Relaxed structures from a DFT study of Si substituting for Mo at the coincidence interface of tetragonal MoSi2(110) with Ti(0001)

They can include metastable forms and reference structures, such as a clean host or a free molecule. Learned potentials proposed many of the starting structures, and made any amorphous part.

A slab (Mo23Si49Ti36, net moment 8.2 μB), relaxed in r2SCAN with the first 21 atoms held:
108
Lattice="9.0347 0 0 4.4959 7.8367 0 0 0 33.43" pbc="T T F"
Ti 10.516 4.363 13.016
Ti 2.945 1.771 13.257
Ti 9.066 1.794 13.306
Ti 4.446 4.381 13.315
Ti 7.566 4.384 13.306
Ti 8.995 6.923 13.257
Ti 12.007 6.926 13.315
Ti 5.987 1.74 13.469
Ti 5.987 6.973 13.479
Si 1.507 1.672 15.484
Si 3.769 3 15.485
Si 8.193 3.018 15.507
Si 3.794 5.703 15.51
Si 8.194 5.725 15.484
Si 10.472 7.026 15.485
Mo 10.506 4.357 15.568
Mo 3.746 0.442 15.699
Mo 8.253 0.444 15.681
Mo 5.991 4.351 15.681
Si 5.982 1.737 15.907
Si 6.004 6.983 15.912
Si 10.474 3.862 5.258
Ti 8.911 5.449 6.431
Ti 12.065 5.444 6.423
Ti 4.177 2.845 6.454
Ti 7.819 2.856 6.457
Ti 3.127 0.133 6.559
Ti 8.882 0.121 6.558
Ti 6.013 0.119 6.761
Ti 5.983 5.156 6.753
Ti 1.492 2.222 7.066
Ti 10.496 4.479 8.529
Ti 5.99 2.06 8.61
Ti 5.981 7.18 8.676
Ti 4.318 4.32 8.764
Ti 7.638 4.321 8.785
Ti 8.922 6.907 8.784
Ti 12.084 6.905 8.798
Ti 3.267 1.631 8.906
Ti 8.724 1.63 8.884
Ti 10.508 2.661 10.832
Ti 6.009 0.143 10.991
Ti 9.052 5.217 10.993
Ti 11.991 5.213 11.006
Ti 5.985 5.324 10.992
Ti 4.608 2.634 11.126
Ti 7.431 2.6 11.142
Ti 7.412 7.744 11.124
Ti 4.572 7.773 11.142
Si 9.394 3.713 17.788
Si 11.62 5.003 17.791
Si 4.844 1.078 17.945
Si 9.386 1.099 17.864
Mo 2.608 2.402 17.863
Mo 7.15 2.414 17.92
Si 4.858 3.71 17.864
Si 7.122 5.008 17.865
Mo 4.832 6.304 17.918
Mo 9.375 6.316 17.863
Si 7.14 7.641 17.949
Si 11.63 7.617 17.863
Mo 8.263 0.435 20.146
Si 1.489 1.76 20.126
Si 3.719 3.052 20.126
Mo 5.988 4.363 20.147
Mo 10.507 4.358 20.137
Si 8.262 5.665 20.126
Si 10.492 6.957 20.126
Mo 3.745 0.441 20.167
Si 6.017 1.757 20.163
Si 8.252 3.052 20.153
Si 3.727 5.664 20.152
Si 5.967 6.961 20.164
Si 4.873 1.095 22.432
Si 9.377 1.094 22.399
Mo 2.608 2.399 22.402
Mo 7.128 2.401 22.397
Si 4.873 3.706 22.399
Si 9.384 3.708 22.417
Si 7.114 5.002 22.399
Si 11.619 5.002 22.398
Mo 4.853 6.316 22.424
Mo 9.373 6.318 22.402
Si 7.121 7.629 22.414
Si 11.634 7.632 22.399
Mo 8.258 0.443 24.647
Mo 5.993 4.355 24.647
Mo 3.763 0.452 24.666
Si 1.494 1.754 24.673
Si 6.043 1.772 24.736
Si 3.721 3.045 24.673
Si 8.21 3.028 24.733
Mo 10.488 4.347 24.664
Si 3.737 5.669 24.695
Si 8.259 5.673 24.673
Si 5.972 6.964 24.696
Si 10.488 6.962 24.673
Mo 2.607 2.399 26.827
Mo 4.856 6.316 26.832
Mo 9.374 6.318 26.827
Si 4.842 1.078 26.929
Si 9.379 1.058 26.879
Si 4.872 3.738 26.878
Si 9.408 3.722 26.928
Si 7.085 5.019 26.878
Si 11.591 4.985 26.948
Si 7.155 7.649 26.949
Si 11.663 7.613 26.879
